r2SCAN+rVV10 predicts that Sc2Si2N4Se in P21 has a total magnetic moment per atom of 0.00 μB per atom. r2SCAN gives Ag4GaVO6 in Pmn21, orthorhombic a total magnetic moment per atom of 0.00 μB per atom. r2SCAN+rVV10 gives K3Ni2SbO6 in C2/m, monoclinic a total magnetic moment per atom of 0.00 μB per atom. r2SCAN gives Cu2HfO3 in P-62m, hexagonal a total magnetic moment per atom of 0.00 μB per atom. r2SCAN+U+rVV10 predicts that MnF6 in P-1, triclinic has a total magnetic moment per atom of 0.14 μB per atom. r2SCAN gives Ti7MnAl24 in P4/mmm, tetragonal (remark: the magnetic order is undecided) a total magnetic moment per atom of 0.06 μB per atom. r2SCAN+U gives lithium manganese(III,IV) oxide in P4332, cubic a total magnetic moment per atom of 0.29 μB per atom. r2SCAN gives LiSnPS in Pca21, orthorhombic a total magnetic moment per atom of 0.00 μB per atom. r2SCAN+rVV10 gives Ru2P3 in C2/m a total magnetic moment per atom of 0.00 μB per atom. r2SCAN+U gives AlMoO3 in P63/mmc, hexagonal a total magnetic moment per atom of 0.00 μB per atom. r2SCAN predicts that Sc5Pt2Bi in C2/c, monoclinic has a total magnetic moment per atom of 0.00 μB per atom. r2SCAN+rVV10 gives Bi2CrS4 in P21/m, monoclinic (remark: the magnetic order is undecided) a total magnetic moment per atom of 0.09 μB per atom. r2SCAN predicts that Mn3Ir7Al6 in P4mm, tetragonal has a total magnetic moment per atom of 0.00 μB per atom. r2SCAN+rVV10 gives AuRuF7 in C2/m, monoclinic a total magnetic moment per atom of 0.00 μB per atom. r2SCAN predicts that LiCuFe3Se4 in P-43m, cubic (remark: the magnetic order is undecided) has a total magnetic moment per atom of 0.44 μB per atom. r2SCAN+rVV10 gives CaAgAs in Pnma, orthorhombic a total magnetic moment per atom of 0.00 μB per atom. r2SCAN+rVV10 predicts that Rb2(NH2)Cl in Pmmn, orthorhombic has a total magnetic moment per atom of 0.00 μB per atom. r2SCAN predicts that Rh4CdZn4 in I4mm, tetragonal has a total magnetic moment per atom of 0.00 μB per atom. r2SCAN+rVV10 gives PdCuSb2 in P-3m1, trigonal a total magnetic moment per atom of 0.00 μB per atom. r2SCAN gives ZrSbAs in Pnnm, orthorhombic a total magnetic moment per atom of 0.00 μB per atom. r2SCAN predicts that Ga2HfO3 in P21/c, monoclinic has a total magnetic moment per atom of 0.00 μB per atom. HSE06 gives Y2CoVN4 in C2/m (remark: the magnetic order is undecided) a total magnetic moment per atom of 0.12 μB per atom. r2SCAN+U predicts that CoScZrO5 in Pbca, orthorhombic has a total magnetic moment per atom of 0.00 μB per atom. r2SCAN+rVV10 gives B2H2F8 in C2/m, monoclinic a total magnetic moment per atom of 0.00 μB per atom. r2SCAN predicts that LiGaAl2As2Se2 in P-4m2, tetragonal has a total magnetic moment per atom of 0.00 μB per atom. r2SCAN gives Y2Mn3Se3Br6 in R3c (remark: the magnetic order is undecided) a total magnetic moment per atom of 0.00 μB per atom. r2SCAN+U gives BaCu2O3 in Pnma a total magnetic moment per atom of 0.00 μB per atom. r2SCAN+rVV10 predicts that ZrTi2Se6 in P-31m, trigonal has a total magnetic moment per atom of 0.00 μB per atom. PBEsol predicts that GeV2N4 in Fd-3m, cubic (remark: the magnetic order is undecided) has a total magnetic moment per atom of 0.09 μB per atom. PBEsol predicts that FeNi3GaGe3 in Pm has a total magnetic moment per atom of 0.00 μB per atom. r2SCAN gives NaBeSb in P4/nmm, tetragonal a total magnetic moment per atom of 0.00 μB per atom. r2SCAN gives PdGa in Pm-3m, cubic a total magnetic moment per atom of 0.00 μB per atom.